Formula  Space group  System  Functional  Remark  Result
AlTa<sub>2</sub>C  P6<sub>3</sub>/mmc, No. 194  B diffusing interstitially, B on the C site with that C atom displaced, fastest direction, in the (001) plane, 1 bar each of B<sub>2</sub>H<sub>6</sub> and H<sub>2</sub>, dilute limit, no compound formation  PBEsol + harmonic transition-state theory on rescaled r2SCAN geometries and vibrations  not checked against measurements; the lowest interstitial has a host atom off its site, which may take a high barrier to reach; in the undisturbed crystal it would dissolve less, bind to vacancies more strongly and perhaps move faster; reaching this path from the most stable site may cost more; beyond the dilute limit, so only a formal value  log₁₀[Φ/(atoms m⁻¹ s⁻¹)] at 800 °C 17.4
Hf  P6<sub>3</sub>/mmc, No. 194  F diffusing interstitially, along the fastest axis, almost isotropic, HF and H<sub>2</sub> partial pressures of 1 bar each, dilute-solution approximation, compound formation neglected  RPBE + harmonic transition-state theory on rescaled r2SCAN geometries and vibrations  not checked against measurements; beyond the dilute limit, so only a formal value  log₁₀[Φ/(atoms m⁻¹ s⁻¹)] at 100 °C 6.3; log₁₀[Φ/(atoms m⁻¹ s⁻¹)] at 400 °C 11.4
Au  Fm-3m, No. 225  N diffusing interstitially, P_N<sub>2</sub> = 1 bar, hypothetical dilute solution with compound formation suppressed  RPBE + harmonic transition-state theory on rescaled r2SCAN geometries and vibrations  the same calculation in r2SCAN missed its lab check on diffusivities  log₁₀[Φ/(atoms m⁻¹ s⁻¹)] at 100 °C -44.9; log₁₀[Φ/(atoms m⁻¹ s⁻¹)] at 400 °C -16.7; log₁₀[Φ/(atoms m⁻¹ s⁻¹)] at 800 °C -3.5
Ta<sub>2</sub>N  P-31m, No. 162  Ar diffusing interstitially, maximum over directions in the (001) plane, p(Ar) = 1 bar, assuming infinite dilution and no compound formation  PBEsol + harmonic transition-state theory on rescaled r2SCAN geometries and vibrations  not checked against measurements; the lowest interstitial has a host atom off its site, which may take a high barrier to reach; in the undisturbed crystal it would dissolve less, bind to vacancies more strongly and perhaps move faster; the small cell strains the saddle, raising its energy  log₁₀[Φ/(atoms m⁻¹ s⁻¹)] at 100 °C -150.6; log₁₀[Φ/(atoms m⁻¹ s⁻¹)] at 400 °C -77.0; log₁₀[Φ/(atoms m⁻¹ s⁻¹)] at 800 °C -42.8